Simulation summary

Compound & Symmetry & System & Theory & Remark & Result \\
\hline
(101)-oriented α-cristobalite SiO₂ with a single-silanol surface concentration of 4.9 × 10¹⁴ cm⁻² & - & O atom (in C4H10InO3; bonded to O and C) of the adsorbed product of the step O-InEt2* + O3 → O-InEt(OOOEt)* (earlier: InEt3 binds at O-H and loses Et as C2H6), adsorbate coverage of 0.61 per nm² & r²SCAN ΔSCF on r²SCAN+rVV10 geometries & not checked against measurements; the product may have lower forms & O 1s core-level shift (CLS) from O bonded to O in the free O₃ molecule -2.41 eV; initial-state part of the O 1s XPS chemical shift relative to oxygen bonded to one neighboring oxygen in O₃ vapor -0.50 eV; ΔBE_final-state(O 1s) relative to O bonded to O in O₃(g) -1.91 eV \\
adsorbate-free Co(0001) & - & C atom (bonded to 2 H, C and Al; C-C 1.53 Å, C-Al 1.98 Å) of intact adsorbed AlEt3, adsorbate coverage of 1.19 per nm² & RPBE ΔSCF on r²SCAN+rVV10 geometries & its lab check passed, but had no case like this; partly dissociated, with a bond stretched by over 18%; at best metastable, as a reacted form is lower & C 1s core-level binding energy relative to EF (calibrated against one experimental peak) 283.43 eV \\
dissociation of adsorbed Al(acac)(CH₃)₂ into adsorbed Al(acac)(CH₃) and CH₃ on Rh(100) & - & acac: acetylacetonate & optB88-vdW//rev-vdW-DF2 & this method puts whole depositions too far uphill & ΔrE for separately adsorbed species -0.52 eV \\
hydroxyl-terminated wurtzite ZnO(0001) with bridging OH at a surface density of 5.6 nm⁻² & - & Hf atom (bonded to 4 N, and to 2 O of the surface) of intact adsorbed Hf(NMe2)4, adsorbate coverage of 0.92 per nm² & PBEsol ΔSCF on r²SCAN+rVV10 geometries & its lab check passed, but had no case like this; the slab has an unscreened polarization field; the slab's own field lowers the top's lines by roughly 0.2 eV against the substrate's; its calibration, in a metal, may not carry over; a bond of the surface opens; less sure for a transition metal in a compound & EB(Hf 4f7/2) (adsorbate-free surface E_vac = 0, calibrated to one experimental line) 18.27 eV \\
amorphous Hf2Si2O5N2 & - & reaction Hf-N + H2 → Hf-H + H-N of one molecule with one Hf-N bond, at one 2.46 Å bond picked as typical, with the attacked Hf bonded to 5 O and 3 N, and the leaving N to 1 Si and 3 Hf at angles of 94°, 94° and 127° to the bond, at the transition state & r²SCAN+rVV10 & a learned potential made the glass; a higher saddle may lie on the way & Hf–N distance (attacked atom to leaving atom) 3.06 Å; distance between the attacked Hf and the attacking H of the molecule 1.82 Å; H–H separation between the attacking and transferring atoms of the molecule 1.07 Å; internuclear distance r from the migrating H to the leaving-group N 1.20 Å \\
SiMe3(NMe2) adsorbed on fluorinated bixbyite In2O3(111), with 10.1 F per nm² & - & coverage 0.56 per nm², intact & r²SCAN+rVV10 & one of several forms of this termination & deformation energy of the surface 0.63 eV; adsorbate deformation energy 0.35 eV; interaction energy of the deformed adsorbate and surface -2.42 eV; Ec^nl contribution to E_ads -0.47 eV \\
Al–P bond cleavage in AlCl₂(H₂O)-PH₂ (a cluster model of AlP) by H₃PO₄ in aqueous solution & - & plus 3 explicit H2O, etchant conc. 1 M, route beginning with attachment of the incoming group to the metal & LC-ωPBE-D3(BJ)/SMD//B3LYP-D4 & this method missed its lab check; the vibrations don't confirm a saddle; includes the metal's uptake of water; the metal may hold too few waters & G_rel(TS2) at 25 °C (Al–O bond making, isolated reactants = 0) -41.0 kJ mol⁻¹ \\
Ga₂O₃ glass & - & reaction Ga-O + HCl → Ga-Cl + H-O of one molecule with one Ga-O bond, at one Ga–O–Ga bridge of 103° chosen for a low-energy transition state and product, scissile bond 1.79 Å, 4 O around the attacked Ga, 2 Ga around the leaving O & r²SCAN+rVV10 & this method missed its lab check on reaction energies; a learned potential made the glass; other bonds change too; the search is unsure in glasses with a metal; the molecule falls apart with no barrier; the attacked bond doesn't fully break & reaction Gibbs energy at 25 °C and 1 bar partial pressure of each gas -1.10 eV; reaction Gibbs energy at 400 °C and 1 bar partial pressure of each gas -0.53 eV; reaction Gibbs energy at 900 °C and 1 bar partial pressure of each gas 0.20 eV \\
bare Ir(111) & - & ordered monolayer of the sulfonic acid C18H38O3S (R-SO3H → RSO3* + ½ H2, R = octadecyl) & rev-vdW-DF2 & not checked against measurements; a thicker slab probably binds a little more strongly; a small difference, which magnifies errors & ΔE per added molecule (3.93 → 4.49 molecules/nm², ΔE < 0 favorable) -2.3 eV; ΔE per added molecule (4.49 → 5.24 molecules/nm², ΔE < 0 favorable) -0.5 eV \\
dissociation of adsorbed cyclo[CCHCH₂CH₂CHCHCH₂CH] into cyclo[CCH₂CH₂CHCCHCH₂CH]* and H* on Pt(111) & - & - & rev-vdW-DF2 & - & breaking C-H bond distance at the TS 1.50 Å; magnitude of the TS imaginary frequency with the slab atoms held fixed 721 cm⁻¹; total net Bader charge of the adsorbed species in the TS geometry 0.04 e; ΔZPE‡ (forward) -0.18 eV \\
amorphous In-Ga-Zn oxide (In:Ga:Zn = 2:1:3) & - & O atom (bonded to 2 In and 2 Zn at 1.98 to 2.22 Å), defect-free, quenched sample 7 & DFT (r2SCAN) & such values missed their lab check; a learned potential made the glass & ¹⁷O quadrupole coupling constant (C_Q) -2.86 MHz; EFG asymmetry parameter η 0.20 \\
titanium silicide (TiSi₂) & P6₂22, No. 180 & C40, [1̄21̄0](0001) shear, all other σij = 0 & DFT (r2SCAN) & - & separation of the neighboring silicon atoms pulled apart most when sheared to 17.5% strain 2.626 Å; separation of the neighboring silicon atoms pulled apart most when sheared to 21% strain 2.667 Å; separation of the neighboring silicon atoms pulled apart most when sheared to 24.5% strain 2.715 Å \\
Sb-site-doped GaSb (F-43m) with 5.5×10²⁰ Se atoms per cm³ (3.12% of that sublattice) & - & periodically arranged neutral impurities, cell dimensions from r2SCAN+rVV10 for the undoped crystal, no spin-orbit interaction & LAK on r²SCAN geometries & the same calculation in HSE06 missed its lab check; the mass is rough, as the band is strongly mixed; the sampled k-points may miss some valleys & optical effective mass of the conduction electrons 0.203 m_0; Drude plasma frequency 1.93 eV \\
bare m-HfO₂(1̄11) surface & - & Br atom (in Br3Si; bonded to Si) of reacted SiBr4 (split into Br3Si (on Hf and O) and Br (on Hf)), adsorbate coverage of 0.76 per nm² & HSE06 ΔSCF on r²SCAN+rVV10 geometries & not checked against measurements; other products may be lower & Br 3d5/2 binding energy shift relative to Br bonded to Si in gas-phase SiBr₄ -0.60 eV \\
zirconium silicide (ZrSi₂) & Cmcm, No. 63 & Arᵢ migration, Ar substitutional on a Si site by kick-out in the ground state, highest saddle of [100] migration, Ar coordinated by 3 Zr + 8 Si, host Si atoms off their lattice sites & DFT (r2SCAN) & rough, from a coarse k-mesh & V_rel 29.0 Å^3 \\
MoOCl₄ + SiCl₃ → MoOCl₃ + SiCl₄ reaction with all species adsorbed on Si-terminated Mo₅Si₃(110) & - & - & harmonic transition-state theory on rev-vdW-DF2 & this method missed its lab check on barriers; the barrier may be too low, as DFT didn't follow the whole path; a much lower path may exist & log10 of the forward reaction rate per site in s⁻¹ at unit coverages and 200 °C -0.6; log10 of the forward reaction rate per site in s⁻¹ at unit coverages and 300 °C 1.7; log10 of the forward reaction rate per site in s⁻¹ at unit coverages and 400 °C 3.3 \\
F-terminated Si(100)-(2×1) (one F per dimer atom) & - & one impact of a neutral 50 eV Ar atom, incident 75° off normal, on a line 0.63 Å from F 1.5 Å above the top and 1.83 Å from F 1.5 Å above the top, slab at 0 K, depth measured down from the highest host atom, negative above it & r²SCAN molecular dynamics & one trajectory, not a mean & projectile kinetic energy at 142.5 fs 22.32 eV \\
bare Si0.5Ge0.5(100), with buckled dimers (p(2×2)) & - & one impact of a neutral 15 eV Ar atom, incident along the normal, on a line that passes 0.80 Å from Ge at the top and 1.81 Å from Ge 1.5 Å below the top, slab at 0 K, depths below the host's highest atom, negative above it & r²SCAN molecular dynamics & one trajectory, not a mean & total kinetic energy of the slab atoms after 51.5 fs 8.30 eV; total kinetic energy of the slab atoms after 64.9 fs 8.60 eV; total kinetic energy of the slab atoms after 91.4 fs 5.69 eV; total kinetic energy of the slab atoms after 123.9 fs 4.08 eV; total kinetic energy of the slab atoms after 174.9 fs 3.34 eV; total kinetic energy of the slab atoms after 204.9 fs 2.76 eV \\
Sb on W's site in amorphous W4N & - & mean over sites & DFT (r2SCAN) & a learned potential made the glass & net Bader charge of Sb -0.37 e; Bader volume of Sb 19.6 Å^3; local magnetic moment of Sb 0 Bohr magnetons; nearest-neighbour distance from Sb 2.64 Å \\
an extra Ni atom in borosilicate glass with four B to 15 Si & - & charge +1, Fermi level at mid-gap, mean over cells' lowest sites & DFT (r2SCAN) & not checked against measurements; the glass is a bond-switching model & heat of solution relative to bulk Ni 2.57 eV; formation energy with μ_Ni set to the energy of an isolated Ni atom -2.02 eV \\
a-InGaZnO (In:Ga:Zn = 2:3:1) & - & Ga atom (bonded to 4 O; 3.89 Å from the defect) at an O vacancy (charge +2; the missing O was bonded to 1 In, 1 Ga and 1 Zn; nearest metals Zn at 1.7 Å, Ga at 1.9 Å, In at 2.3 Å, Ga at 3.5 Å and Ga at 3.8 Å) & DFT (r2SCAN) & not checked against measurements; a learned potential made the glass; without the cell's charged background, about 0.2 eV higher per unit of positive charge; with the core hole its sign may differ & initial-state gallium 1s core-electron binding energy minus its mean value in the film without defects 0.29 eV; Ga 1s binding energy shift without final-state effects, relative to the same atom in the absence of the defect 0.03 eV \\
bare m-ZrO₂(1̄11) surface & - & N atom (bonded to 3 Si, and to Zr of the surface) of intact adsorbed trisilylamine, adsorbate coverage of 0.75 per nm² & r²SCAN+rVV10 & at best metastable, as a reacted form is lower & min. N-Si bond distance 1.76 Å; maximum N–Si bond length 1.93 Å; N(adsorbate)-Zr(surface) bond distance 2.37 Å; Δz above the uppermost heavy atom of the adsorbate-free surface 1.4 Å \\
bare zinc-blende ZnS(110) & - & C atom (bonded to H and 2 C; one of 3 alike) of intact adsorbed pyridine, adsorbate coverage of 0.82 per nm² & r²SCAN ΔSCF on r²SCAN+rVV10 geometries & not checked against measurements; less sure, as electrons probably drifted into a level that the hole pulls down & C 1s core-level shift with respect to C with H and 2 C neighbors in free pyridine, mean over 3 such atoms 0.00 eV; final-state (screening) part of the C 1s shift (relative to C bonded to H and 2 C in gaseous pyridine, a mean over 3 such atoms) -1.32 eV \\
4H-SiC & - & vanadium atom occupying a Si lattice site paired with a native C interstitial, lowest formation energy configuration for each q & hybrid DFT (HSE06) & not checked against measurements & acceptor ionization energy (-1/0) 2.02 eV; linear pressure coefficient of ε(0/-1) − E_VBM 1 meV/GPa; rate of change with pressure of EC − ET for the (0/-1) level 2 meV/GPa \\